Within r2SCAN, trigonal AlYScN₃ (space group P3m1) is found to have a CBM effective mass of 0.31 m₀.